Calculated properties

Au [C2/m] by BEEF-vdW (remark: doubtful) => mean density of states in a window of roughly ±0.4 eV centred on EF 0.249 states/eV per atom
In2GaPSb2 [P3m1], (11-20) surface, 8.7 Å film by r2SCAN meta-GGA => conduction band minimum below the vacuum level 3.9 eV
PPdSm [P63/mmc], (11-20) surface plane, 8.3 Å thick by DFT (PBEsol) => work function φ 3.9 eV
ScSe3Si, sheet by r2SCAN+D3(BJ) => conduction band minimum below the vacuum level 4.9 eV
Au2Cu8Ge, (100) film, slab thickness of about 13 Å, indexed in the ordered cell, Au atoms nearest the surface replaced with Hg by DFT-LDA => work function φ 4.9 eV
C2HfTaV [R3m], (11-20) surface plane, 6.2 Å thick by r2SCAN+D3(BJ)-ATM => work function φ 3.3 eV
ZrPd2Si2 [I4/mmm] by optPBE-vdW => mean density of states in a window of roughly ±0.4 eV centred on EF 0.520 states/eV per atom
A15 Mo3Si [Pm-3n], Ti substituting for Si, 1 in 8 by PET-OMat-S (machine-learned potential) => ΔE_sub 1.0 eV
CNO2Y4 [I4/mmm], point defect V_Y (q = 0) (next to 1 C, 1 N and 4 O), 32-atom cell, μi = μi(pure element) by DFT-LDA (remark: doubtful: it includes the strain energy of another functional's geometry) => energy of formation 3.5 eV
HfPtS6Zr [P3m1], point defect N_S (site 5 of 6), site fraction 1/24 by r2SCAN+rVV10 => net μ_spin per cell 1 μ_B, maximum local spin moment 0.749 μ_B
Cd3Se2Te [Imm2], (010) surface plane, 13.2 Å thick by DFT (PBEsol) => calculated Eg^dir 0.962 eV
La8Zn [I4/mmm], (110) surface, 7.5 Å film by r2SCAN meta-GGA => mean density of states in a window of roughly ±0.2 eV centred on EF 1.347 states/eV per atom